[r2SCAN+U] CrSi2O5 (C2/m, no. 12): volume = 15 Å³/atom
[r2SCAN+U] Be2MoI2Cl5 (Pc): formation energy = -1.2 eV/atom
[r2SCAN+U] Co3NbO6 (R3): magnetic moment = 0.0 μB/atom
[r2SCAN+U] KCoIO6 (C2221) (remark: the magnetic order is undecided): largest atomic moment = 0.93 μB, magnetisation = 0.09 T, lead of parallel spins over the best other order = 0.0 meV per magnetic atom
[r²SCAN] AlLuCaO4 (C2, no. 5): magnetic moment = 0.0 μB/atom
[r²SCAN] InCu2AgBa4O8 (I4/mmm, no. 139): largest altermagnetic splitting = 0.13 eV, mean altermagnetic splitting = 0.030 eV, lead of the best altermagnetic order over the best other = 3.9 meV per magnetic atom
[GGA-PBEsol] Mn4GeS8 (F-43m): density = 4.54 g/cm³, states at Fermi level = 0.07 per eV per atom
[r²SCAN] Al4Fe16Nb6Si3 (I4/mmm, no. 139): formation energy = -0.2 eV/atom
[the learned potential PET-MAD, at its own relaxed structure and not DFT's] Pb2Pd3Ba (P6/mmm, no. 191): volume by a learned potential = 23.77 Å³ per atom, formation energy by a learned potential = -0.498 eV per atom, energy above rivals by a learned potential = 7 meV per atom
[DD-r2SCANH with spin-orbit coupling] fergusonite lutetium tantalate (C2/c, no. 15): computed band gap = 6.7 eV
[HSE] NaAlS2 (R-3m): computed least direct gap = 4.11 eV
[r2SCAN+rVV10] K3Mg2PCl4 (R-3m): formation energy = -1.9 eV/atom